| crystal | symmetry | case | functional | result |
|---|---|---|---|---|
| Sr<sub>3</sub>CuO<sub>2</sub>(O<sub>2</sub>)<sub>2</sub> | P2<sub>1</sub>/c | - | r²SCAN+U+rVV10 | volume 14.4 Å³/atom |
| NiO<sub>2</sub> | I4<sub>1</sub>/amd | - | r²SCAN+U | bulk elastic modulus 126 GPa |
| Ag<sub>16</sub>In<sub>16</sub>TeSe<sub>16</sub>S<sub>15</sub> | P1 | - | HSEsol | volume 25.7 Å³/atom |
| antiperovskite Ni<sub>3</sub>CuN | - | NSP calculation | r2SCAN | volume 10.1 Å³/atom |
| Bi<sub>2</sub>ZnO<sub>4</sub> | Ccce | - | r²SCAN+D4 | E<sub>f</sub> -1.27 eV/atom |
| Sc<sub>6</sub>As<sub>5</sub>Te | C2/m | - | r2SCAN | crystal density 5.02 g/cm^3; signed distance to the hull of all other phases (positive above) 14 meV per atom; cohesive energy (E<sub>coh</sub>) 4.97 eV/atom; DOS at the Fermi level 0.20 per eV per atom |
| NaMnZnIn<sub>14</sub>As<sub>16</sub>(011) surface | C2 | - | r2SCAN | specific surface energy 0.53 J/m2 |
| Mg4CdTeSe4 | Imm2 | - | r²SCAN+rVV10 | volume 27.7 Å³/atom |